Calculated properties

A vacancy of Ga in zinc-blende GaAs in F-43m (charge 0, spin 3/2, about C3v symmetry, nucleus: As with 4 Ga at 2.45 to 2.47 Å, 4.02 Å from the atom with the most spin, mean of 3 alike) was studied in r2SCAN on HSE06 geometries (remark: the isotropic part lacks core polarization; in a test radical the isotropic part was over 25% off the all-electron value), where its isotropic ⁷⁵As hyperfine coupling a equals 12.9 MHz and its axial ⁷⁵As hyperfine coupling b (A∥ = a + 2b) equals 5.61 MHz.